r²SCAN predicts that L12 Fe3Pt (space group Pm-3m, No. 221) has a dν/dP of the highest-wavenumber mode of 3.1 cm-1/GPa, a mode Grüneisen parameter of the highest-frequency phonon of 2.11, a lowest mode Grüneisen constant from 50 cm-1 upwards of 2.11 and a K_0 of 190 GPa.
r2SCAN + SOC predicts that holes in BaZn(CO3)F2 (space group P63/m) (remark: The holes are so heavy that they may hop rather than move in bands, which the calculation assumes) has a thermoelectric power at 300 K and a carrier density of 1e+18 cm⁻³ of 866 μV/K, a thermoelectric power at 300 K and a carrier density of 1e+19 cm⁻³ of 668 μV/K, a thermoelectric power at 300 K and a carrier density of 1e+20 cm⁻³ of 469 μV/K and a thermoelectric power at 300 K and a carrier density of 1e+21 cm⁻³ of 267 μV/K.
r2SCAN+rVV10 and PBEsol+U predicts that Ag2GeMnSe4 (space group Pmn21, No. 31) (remark: signs depend on the cell's orientation) has a piezoelectric stress coefficient e15 of 0.06 C/m², a piezoelectric stress coefficient e24 of 0.15 C/m², a piezoelectric stress coefficient e31 of 0.13 C/m², a piezoelectric stress coefficient e32 of 0.11 C/m² and a piezoelectric stress coefficient e33 of -0.28 C/m².
r²SCAN predicts that GdRuO4 (space group P-1) has a square root of the a-axis mean-square displacement of Gd at 298 K of 0.065 Å, a u_rms(Gd) along b at 298 K of 0.064 Å, a u_rms,∥c(Gd, 298 K) of 0.079 Å, a square root of the a-axis mean-square displacement of Ru at 298 K of 0.055 Å, a u_rms(Ru) along b at 298 K of 0.055 Å and a u_rms,∥c(Ru, 298 K) of 0.058 Å.
r2SCAN+U and HSE06 gives alpha-MnO4S an ε(0) of 8.4.
r2SCAN+rVV10 and r2SCAN predicts that CdCsNdTe3 (space group Cmcm, No. 63) has a wavenumber of the most intense infrared band of 98 1/cm, a band strength A of the most intense IR absorption of 303 km/mol, a total intensity of the IR-active modes of 823 km/mol and a maximum polar LO phonon wavenumber of 168 1/cm.
r²SCAN gives β-B4HgO7 a one-dimensional r.m.s. amplitude of vibration of mercury atoms at 298 K of 0.089 Å, a one-dimensional r.m.s. amplitude of vibration of boron atoms at 298 K of 0.061 Å and a one-dimensional r.m.s. amplitude of vibration of oxygen atoms at 298 K of 0.067 Å.
r2SCAN + SOC gives electrons in the conduction band of BaBi2O4 (space group R-3m, No. 166) a maximum S²σ/τ at 300 K of 18 ×10¹⁰ W/(m K² s), a maximum S²σ/τ at 600 K of 30 ×10¹⁰ W/(m K² s) and a maximum S²σ/τ at 900 K of 35 ×10¹⁰ W/(m K² s).
r2SCAN and HSE06 predicts that MnS5Zn4 (space group P3m1, No. 156) has a maximum polar LO phonon wavenumber of 349 1/cm.
r2SCAN and r2SCAN+rVV10 gives SnP2Se3S3 (space group R3) a n (E ⊥ c) of 2.915 and a refractive index for polarisation parallel to the c-axis of 2.286.
r2SCAN+U gives CrVO4-type TiPO4 (space group Cmcm) (at 600 K) a frequency at 50% cumulative lattice thermal conductivity of 105 1/cm and a frequency at 90% cumulative lattice thermal conductivity of 260 1/cm.
r2SCAN+U gives CoGe(BO3)2 (space group R-3) (at 300 K) a κ_L,a of 21 W/m·K, a lattice contribution to the b-axis thermal conductivity of 21 W/m·K and a κ_lat (c axis) of 15 W/m·K.
r2SCAN+rVV10 predicts that MgTe4Y2 (space group C2/m, No. 12) has a square root of the a-axis mean-square displacement of Te at 298 K of 0.100 Å, a u_rms(Te) along b at 298 K of 0.100 Å and a u_rms,∥c(Te, 298 K) of 0.100 Å.
r2SCAN+rVV10 and r2SCAN gives Ca4MgTe5 (space group R-3m, No. 166) a Fröhlich coupling constant α for electrons of 1.20, an electron polaron stabilization energy of 35 meV, an electron effective mass including polaronic renormalisation of 0.50 m_0, a Fröhlich coupling constant α for holes of 1.28, a binding energy E_pol of a hole polaron of 37 meV and a polaron effective mass m_p* (holes) of 0.61 m_0.
r2SCAN+U+rVV10 predicts that Cl4W (space group P-1, No. 2) (for T = 300 K) has a volumetric heat capacity at constant volume of 1.55 MJ/(m³ K).
r2SCAN + SOC gives electrons in LaTaO4 (space group Pbca) a thermoelectric power at 300 K and a carrier density of 1e+18 cm⁻³ of -549 μV/K, a thermoelectric power at 300 K and a carrier density of 1e+19 cm⁻³ of -351 μV/K, a thermoelectric power at 300 K and a carrier density of 1e+20 cm⁻³ of -154 μV/K and a thermoelectric power at 300 K and a carrier density of 1e+21 cm⁻³ of -22 μV/K.
HSE06 + SOC predicts that Cl3NbSe (space group P2/c, No. 13) has a n_i(900 K) of 5.3e+15 cm^-3.
r2SCAN + SOC predicts that PdSe4Sn (space group C2/m, No. 12) (remark: The undoped crystal's own electrons and holes change the coefficient by 10 μV/K or more up to 10¹⁹ per cm³ at 300 K, up to 10¹⁹ at 600 K and up to 10²⁰ at 900 K, and the second set's often at heavier doping and lower temperature too. Those values, of which some even have their sign reversed, hang on the gap, and on giving electrons and holes the same relaxation time. r2SCAN usually makes a gap too narrow. HSE06 gives these bands a gap of 0.32 eV) has an intrinsic conductivity normalised by the scattering time τ along the axis of highest σ at 300 K of 0.58 ×10¹⁸ per Ω m s, an intrinsic conductivity normalised by the scattering time τ along the axis of highest σ at 600 K of 3.6 ×10¹⁸ per Ω m s, an intrinsic conductivity normalised by the scattering time τ along the axis of highest σ at 900 K of 8.1 ×10¹⁸ per Ω m s, an undoped conductivity-to-relaxation-time ratio in the second most conductive principal direction at 300 K of 0.31 ×10¹⁸ per Ω m s, an undoped conductivity-to-relaxation-time ratio in the second most conductive principal direction at 600 K of 2.2 ×10¹⁸ per Ω m s and an undoped conductivity-to-relaxation-time ratio in the second most conductive principal direction at 900 K of 5.6 ×10¹⁸ per Ω m s.
r2SCAN + SOC gives electrons in the conduction band of As2K2Pd (space group Cmcm, No. 63) (remark: The undoped crystal's own electrons and holes change the coefficient by 10 μV/K or more up to 10¹⁸ per cm³ at 600 K and up to 10¹⁹ at 900 K, and the second set's often at heavier doping and lower temperature too. Those values hang on the gap, and on giving electrons and holes the same relaxation time. r2SCAN usually makes a gap too narrow. HSE06 gives these bands a gap of 1.53 eV) a thermoelectric power at 900 K and a carrier density of 1e+18 cm⁻³ of -2 μV/K, a thermoelectric power at 900 K and a carrier density of 1e+19 cm⁻³ of -406 μV/K, a thermoelectric power at 900 K and a carrier density of 1e+20 cm⁻³ of -384 μV/K and a thermoelectric power at 900 K and a carrier density of 1e+21 cm⁻³ of -194 μV/K.
r²SCAN predicts that Al2P2Sr (space group P63/mmc, No. 194) (for T = 300 K) has an ω at 50% κ_ph accumulation (100 nm grains) of 120 1/cm and an ω at 90% κ_ph accumulation (100 nm grains) of 268 1/cm.
r2SCAN + SOC predicts that electrons in the conduction band of Cu3PS4 (space group Pmn21, No. 31) has a thermoelectric power at 600 K and a carrier density of 1e+18 cm⁻³ of -708 μV/K, a thermoelectric power at 600 K and a carrier density of 1e+19 cm⁻³ of -510 μV/K, a thermoelectric power at 600 K and a carrier density of 1e+20 cm⁻³ of -313 μV/K and a thermoelectric power at 600 K and a carrier density of 1e+21 cm⁻³ of -129 μV/K.
r2SCAN and r2SCAN+rVV10 predicts that Ga2S3 (space group Cm) has an ε(0) of 8.1. As measured, Ga2S3 (γ, F-43m) has a static permittivity of 7.5 (298 K, infrared reflectivity).
r2SCAN + SOC predicts that AgAlCd2Te4 (space group I-42m, No. 121) has an intrinsic thermopower at 900 K of -479 μV/K.
r²SCAN gives CrAs (space group P63/mmc) a Cr–As nearest-neighbor distance of 2.56 Å.
r2SCAN + SOC gives electrons in the conduction band of BiO8ScV2 (space group P-3m1, No. 164) a maximum S²σ/τ at 300 K of 8.4 ×10¹⁰ W/(m K² s), a maximum S²σ/τ at 600 K of 15 ×10¹⁰ W/(m K² s) and a maximum S²σ/τ at 900 K of 18 ×10¹⁰ W/(m K² s).
r2SCAN+rVV10 gives BaS2Sn (space group Pm, No. 6) (for T = 300 K) a cubic anharmonicity of the forces at classical thermal amplitudes as a percentage of the harmonic term of 22, a Γ_4ph as a percentage of Γ_total for heat-carrying phonons of 9 and a coherence contribution to lattice thermal conductivity in percent of 3.
HSE06 + SOC predicts that holes in the valence band of RhSnTe (space group P21/c, No. 14) has a thermoelectric power at 900 K and a carrier density of 1e+18 cm⁻³ of 86 μV/K, a thermoelectric power at 900 K and a carrier density of 1e+19 cm⁻³ of 310 μV/K, a thermoelectric power at 900 K and a carrier density of 1e+20 cm⁻³ of 271 μV/K and a thermoelectric power at 900 K and a carrier density of 1e+21 cm⁻³ of 117 μV/K.
r²SCAN gives Ba2BiO4 (space group I4/mmm, No. 139) a heat of formation of -2.23 eV/atom.
r²SCAN predicts that ZnSbAsO6 (space group P-31c) has a high-frequency dielectric constant of 3.96, an ionic contribution to the dielectric constant of 9.33, a refractive index n of 1.99, a linear birefringence of 0.166, a sub-bandgap reflectance of 0.110 and an electronic polarizability of 11.5 Å³ per formula unit.
r2SCAN+U gives Ba3Co10O17 (space group R-3m) a u_rms,∥c(Ba, 298 K) of 0.090 Å, a Ba RMS displacement ⊥ c at 298 K of 0.079 Å, a u_rms,∥c(Co, 298 K) of 0.063 Å, a Co RMS displacement ⊥ c at 298 K of 0.060 Å, a u_rms,∥c(O, 298 K) of 0.079 Å and an O RMS displacement ⊥ c at 298 K of 0.079 Å.
HSE06 + SOC predicts that holes in the valence band of AlB2-type B2Zr has a thermoelectric power at 300 K and a carrier density of 1e+18 cm⁻³ of -10 μV/K, a thermoelectric power at 300 K and a carrier density of 1e+19 cm⁻³ of -10 μV/K, a thermoelectric power at 300 K and a carrier density of 1e+20 cm⁻³ of -10 μV/K and a thermoelectric power at 300 K and a carrier density of 1e+21 cm⁻³ of -13 μV/K.
r²SCAN predicts that AgCd2GaS4 (space group I-42m, No. 121) has an ε(0) of 9.1.